First-principles data

formula & space group & system & theory & remark & result \\
\hline
Al3Ta & #139 & stoichiometric, D0_22 structure & RPBE + transition-state theory with r²SCAN vibrations & the same calculation in r2SCAN missed its lab check on diffusion in compounds; a lower path may exist & Arrhenius activation energy at 300 °C of the net-transport (not tracer) diffusivity of Ta (along c) 3.94 eV; log10 of the net-transport (not tracer) diffusivity of Ta in cm²/s at 100 °C (along c) -53.2; log10 of the net-transport (not tracer) diffusivity of Ta in cm²/s at 300 °C (along c) -34.6; log10 of the net-transport (not tracer) diffusivity of Ta in cm²/s at 400 °C (along c) -29.5 \\
TaSi2 & P6222 & stoichiometric crystal & PBEsol + transition-state theory with r²SCAN vibrations & the same calculation in r2SCAN missed its lab check on diffusion in compounds; a lower path may exist & Arrhenius activation energy at 300 °C of the net-transport (not tracer) diffusivity of Ta (in the basal plane) 6.21 eV; log10 of the net-transport (not tracer) diffusivity of Ta in cm²/s at 100 °C (in the basal plane) -84.2; log10 of the net-transport (not tracer) diffusivity of Ta in cm²/s at 300 °C (in the basal plane) -54.9; log10 of the net-transport (not tracer) diffusivity of Ta in cm²/s at 400 °C (in the basal plane) -46.8 \\